Simulation summary

Within PBEsol, the (010) surface of YB2C (Pbam) (3.4 Å film) is found to have a N(E) within ~0.2 eV of EF of 0.448 states/eV per atom.
Within PBEsol, monoclinic AuSn4Sb2(1 0 0) (C2/m, no. 12) (5.9 Å film) is found to have a N(E) within ~0.2 eV of EF of 0.235 states/eV per atom.
Within PET-OMat-S (machine-learned potential), an ultrathin sheet of monoclinic SnTiNb2S8 (Cm, no. 8) (1 layer) (remark: doubtful: it includes the strain energy of another functional's geometry) is found to have a ΔHf of -0.89 eV/atom.
Iron replacing vanadium in MAX-phase V2GaC (6.25% Fe) was studied in PBEsol (remark: doubtful), where its total spin magnetic moment of the cell equals 1.175 μ_B.
Within MACE-MPA-0 (machine-learned potential), tetragonal Zr2FeIn(1 1 0) (P4/mmm, no. 123) (8.9 Å film) is found to have a surface formation energy of 1.38 J/m2.
Within MACE-MPA-0+D3(BJ) (machine-learned potential), Cu substituting for Zn (site 6 of 6) in CdZn3S2Te2 (Cm) (1 in 12) is found to have a substitution energy E_sub of 0.99 eV.
Within r2SCAN, a neutral Co-on-Cr antisite in Cr3Co (Pm-3n) (32-atom cell) (remark: doubtful) is found to have an average outward displacement of the defect's nearest neighbors of -0.004 Å and a maximum host-atom displacement of 0.041 Å.
Within r2SCAN, the (101) surface of Hf5SnSb2 (I4/mcm) (5.0 Å film) is found to have a N(E) within ~0.2 eV of EF of 0.839 states/eV per atom.